DFT results

According to r²SCAN, As₁₆B₂Be₃Ga₈GeSi₂ (P4̄) has a net magnetic moment μ of 0.00 μB/atom. At the r2SCAN+rVV10 level, wurtzite aluminum nitride shows a net magnetic moment μ of 0.00 μB/atom. At the r²SCAN level, B₃TiW (Cmcm) shows a net magnetic moment μ of 0.00 μB/atom. At the r²SCAN level, CaCo₂O₄ (Cmcm) (remark: the magnetic order is undecided) shows a net magnetic moment μ of 0.00 μB/atom. At the r²SCAN level, As₂Mn₂Na₂O₂Ti (I4/mmm) shows a net magnetic moment μ of 0.00 μB/atom. At the r²SCAN level, Zr3BeB5 (P-62m) shows a net magnetic moment μ of 0.00 μB/atom. At the r²SCAN level, Sc2Ti5B8C3 (P3m1) shows a net magnetic moment μ of 0.00 μB/atom. At the r²SCAN level, AlHf₂N MAX phase shows a net magnetic moment μ of 0.00 μB/atom. According to r²SCAN, Mg₂NiO₄ (Cmmm) has a net magnetic moment μ of 0.00 μB/atom. According to r²SCAN, Al₂C₃TaTiV₃ (R3m) has a net magnetic moment μ of 0.00 μB/atom. According to r²SCAN, calcium hafnate (R3̄) has a net magnetic moment μ of 0.00 μB/atom. At the r²SCAN level, Zr6BeGe2 (P-62m) shows a net magnetic moment μ of 0.00 μB/atom. At the r²SCAN level, Ta4NiP (P4/mcc) shows a net magnetic moment μ of 0.00 μB/atom. At the r²SCAN level, C₃Pa₂Y (I4/mmm) shows a net magnetic moment μ of 0.00 μB/atom. According to PBEsol, WNiP (P-62m) has a net magnetic moment μ of 0.00 μB/atom. According to r²SCAN, indium antimonate (I4₁md) has a net magnetic moment μ of 0.00 μB/atom. At the r²SCAN level, calcium ferrite-type CaAl2O4 (Pnma) shows a net magnetic moment μ of 0.00 μB/atom. At the r2SCAN+rVV10 level, Al₂Mg₃SnTe₈ (P4̄) shows a net magnetic moment μ of 0.00 μB/atom. At the r2SCAN+rVV10 level, BrF₃In₄ (P1) shows a net magnetic moment μ of 0.00 μB/atom. According to r²SCAN, DyIr₃Si₂ (Imma) (remark: 4f moments left out) has a net magnetic moment μ of 0.00 μB/atom. At the r2SCAN+rVV10 level, C₂NY₆ (C2/m) shows a net magnetic moment μ of 0.11 μB/atom. At the r²SCAN level, L10 CoNi shows a net magnetic moment μ of 1.29 μB/atom. In the lab, CoNi (Fm-3m) shows a saturation moment per atom of 1.2 μB (extrapolated to 0 K and infinite field, magnetic induction). At the r²SCAN level, MgOSc₃ (P6₃/mmc) (remark: the magnetic order is undecided) shows a net magnetic moment μ of 0.02 μB/atom. At the r²SCAN level, Ni₂Ta₃Th (P6/mmm) shows a net magnetic moment μ of 0.00 μB/atom. At the r²SCAN level, B₃Mo₈Zr₁₈ (C2/m) shows a net magnetic moment μ of 0.00 μB/atom. According to r²SCAN, AlTh (Cmcm) (remark: the magnetic order is undecided) has a net magnetic moment μ of 0.23 μB/atom. According to r²SCAN, C₃Ta₇ (P3̄) has a net magnetic moment μ of 0.00 μB/atom. At the r²SCAN level, perovskite calcium stannate shows a net magnetic moment μ of 0.00 μB/atom. At the r2SCAN+rVV10 level, NiO₆SrTe (P312) shows a net magnetic moment μ of 0.00 μB/atom. At the HSE06 level, Bi₂Cd₂O₇ (Fd3̄m) shows a net magnetic moment μ of 0.00 μB/atom. According to r²SCAN, tetragonal zirconium trialuminide has a net magnetic moment μ of 0.00 μB/atom. At the r²SCAN level, BHf₆Sb₂ (P6̄2m) shows a net magnetic moment μ of 0.00 μB/atom.